{"compound": "amorphous Ge27As22Se27Te24", "method": "r²SCAN with HSE06's shift", "remark": "a learned potential made the glass; this method failed a lab check: Tauc gap, between like materials", "computed Tauc band gap [eV]": 0.912}
{"compound": "amorphous Ge27As23Se44S6", "method": "r²SCAN+rVV10", "remark": "a learned potential made the glass", "density [g/cm^3]": 4.301, "Young's modulus [GPa]": 21.7, "mean number of nearest neighbours": 2.76, "mean bond distance [Å]": 2.406, "E_form [eV atom⁻¹]": -0.117}
{"compound": "amorphous 75.1HfO2-15.6Al2O3-9.2SiO2 (mol%)", "method": "r2SCAN meta-GGA", "remark": "a learned potential made the glass", "zero-frequency dielectric constant": 14.2}
{"compound": "amorphous Ge31As27S37.4Se4.6", "method": "a learned potential", "density [g/cm^3]": 3.713, "atomic density [atoms/nm³]": 38.30, "mean number of nearest neighbours per atom": 2.874}
{"compound": "amorphous 90.5Al2O3-9.5HfO2 (mol%)", "method": "r²SCAN with HSE06's shift", "remark": "a learned potential made the glass", "computed Tauc band gap [eV]": 5.81, "n (λ = 633 nm)": 1.701}
{"compound": "amorphous 83SnO2-17Al2O3 (mol%)", "method": "r²SCAN+rVV10", "remark": "a learned potential made the glass", "density [g/cm^3]": 5.843, "Young's modulus [GPa]": 140, "average coordination number of the cations": 5.54, "mean bond distance [Å]": 2.007, "E_form [eV atom⁻¹]": -2.10}
{"compound": "amorphous 75.9In2O3-9.3Ga2O3-14.8GeO2 (mol%)", "method": "r2SCAN meta-GGA", "remark": "a learned potential made the glass", "zero-frequency dielectric constant": 15.5}
{"compound": "amorphous 82.4HfO2-10.6Al2O3-7.1Sc2O3 (mol%)", "method": "r²SCAN with HSE06's shift", "remark": "a learned potential made the glass", "computed Tauc band gap [eV]": 5.59, "n (λ = 633 nm)": 2.050}
{"compound": "amorphous Si57H43 (mass density 2.019 g cm⁻³)", "method": "r2SCAN meta-GGA", "remark": "a learned potential made the glass", "zero-frequency dielectric constant": 11.3}
{"compound": "amorphous C74Si16O10 at 2.213 g/cm³", "method": "r²SCAN+rVV10", "remark": "a learned potential made the glass", "Young's modulus [GPa]": 197, "mean number of nearest neighbours": 3.15, "mean bond distance [Å]": 1.589, "E_form [eV atom⁻¹]": 0.0417, "pressure [GPa]": -1.2}
{"compound": "amorphous 74.3ZrO2-9.3Al2O3-16.4SiO2 (mol%)", "method": "r²SCAN+rVV10", "remark": "a learned potential made the glass", "density [g/cm^3]": 4.784, "Young's modulus [GPa]": 131, "average coordination number of the cations": 5.86, "mean bond distance [Å]": 2.040, "E_form [eV atom⁻¹]": -3.47}
{"compound": "amorphous In83Mg12Sn5 oxide", "method": "r2SCAN meta-GGA", "remark": "a learned potential made the glass", "zero-frequency dielectric constant": 15.3}
{"compound": "amorphous 69SnO2·31ZnO", "method": "r²SCAN with HSE06's shift", "remark": "a learned potential made the glass", "computed Tauc band gap [eV]": 2.25, "n (λ = 633 nm)": 2.065}
{"compound": "amorphous Hf0.74Sc0.19Zr0.07O0.993N0.608", "method": "r2SCAN meta-GGA", "remark": "a learned potential made the glass", "zero-frequency dielectric constant": 23.0}
{"compound": "amorphous Si71B29 at 2.301 g/cm³", "method": "r²SCAN+rVV10", "remark": "a learned potential made the glass", "Young's modulus [GPa]": 132, "mean bond distance [Å]": 2.169, "E_form [eV atom⁻¹]": 0.315, "pressure [GPa]": -2.2}
{"compound": "amorphous 64HfO2-24ZrO2-12MgO (mol%)", "method": "r2SCAN meta-GGA", "remark": "a learned potential made the glass", "zero-frequency dielectric constant": 19.2}
{"compound": "a-SiON (36.8 at.% Si, 42.3 at.% O and 20.9 at.% N)", "method": "HSE06 hybrid DFT", "remark": "a learned potential made the glass", "computed band gap (tail states included) [eV]": 4.90}
{"compound": "amorphous As35Sb24Se41", "method": "r2SCAN meta-GGA", "remark": "a learned potential made the glass", "zero-frequency dielectric constant": 18.1}
{"compound": "amorphous 52Ta2O5-48Ga2O3 (mol%)", "method": "r2SCAN meta-GGA", "remark": "a learned potential made the glass", "zero-frequency dielectric constant": 13.6}
{"compound": "amorphous As30Ge6Se47Te17", "method": "r²SCAN+rVV10", "remark": "a learned potential made the glass", "density [g/cm^3]": 4.667, "Young's modulus [GPa]": 14.4, "mean number of nearest neighbours": 2.44, "mean bond distance [Å]": 2.479, "E_form [eV atom⁻¹]": -0.0297}
{"compound": "amorphous Si39As24Se37", "method": "r²SCAN+rVV10", "remark": "a learned potential made the glass", "density [g/cm^3]": 3.528, "Young's modulus [GPa]": 29.7, "mean number of nearest neighbours": 3.03, "mean bond distance [Å]": 2.355, "E_form [eV atom⁻¹]": -0.159}
{"compound": "amorphous Sn15Se85", "method": "r²SCAN+rVV10", "remark": "a learned potential made the glass", "density [g/cm^3]": 4.492, "Young's modulus [GPa]": 13.2, "mean number of nearest neighbours": 2.32, "mean bond distance [Å]": 2.472, "E_form [eV atom⁻¹]": -0.0771}
{"compound": "amorphous P30Si27Zn25Ba18 oxide", "method": "r2SCAN meta-GGA", "remark": "a learned potential made the glass", "zero-frequency dielectric constant": 7.57}
{"compound": "amorphous 57.6Y2O3-30.5ZrO2-11.9Ta2O5 (mol%)", "method": "r²SCAN with HSE06's shift", "remark": "a learned potential made the glass", "computed Tauc band gap [eV]": 5.14, "n (λ = 633 nm)": 2.037}
{"compound": "amorphous Sb47Ge15Te38", "method": "r²SCAN+rVV10", "remark": "a learned potential made the glass", "density [g/cm^3]": 5.920, "Young's modulus [GPa]": 28.5, "mean number of nearest neighbours": 2.93, "mean bond distance [Å]": 2.836, "E_form [eV atom⁻¹]": 0.0675}
{"compound": "amorphous 85La2O3·15Al2O3", "method": "r²SCAN+rVV10", "remark": "a learned potential made the glass", "density [g/cm^3]": 5.851, "Young's modulus [GPa]": 77.8, "average coordination number of the cations": 6.07, "mean bond distance [Å]": 2.393, "E_form [eV atom⁻¹]": -3.60}
{"compound": "amorphous 66In2O3·34Ga2O3", "method": "r²SCAN with HSE06's shift", "remark": "a learned potential made the glass", "n (λ = 633 nm)": 2.060}
{"compound": "amorphous Ge32Se47S21", "method": "r²SCAN with HSE06's shift", "remark": "a learned potential made the glass", "n (λ = 1550 nm)": 2.342}
{"compound": "amorphous Al0.72Sr0.17Si0.11O1.033N0.291", "method": "r2SCAN meta-GGA", "remark": "a learned potential made the glass", "zero-frequency dielectric constant": 9.94}
{"compound": "amorphous 33.3La2O3-66.7TeO2 (mol%)", "method": "r²SCAN+rVV10", "remark": "a learned potential made the glass", "density [g/cm^3]": 5.677, "Young's modulus [GPa]": 50.4, "average coordination number of the cations": 5.56, "mean bond distance [Å]": 2.326, "E_form [eV atom⁻¹]": -2.41}
{"compound": "amorphous 23.9In2O3-21Ga2O3-30.4ZnO-24.6WO3 (mol%)", "method": "r²SCAN with HSE06's shift", "remark": "a learned potential made the glass", "computed Tauc band gap [eV]": 3.60, "n (λ = 633 nm)": 2.014}
{"compound": "amorphous 50PbO-50TiO2 (mol%)", "method": "r2SCAN meta-GGA", "remark": "a learned potential made the glass", "zero-frequency dielectric constant": 24.6}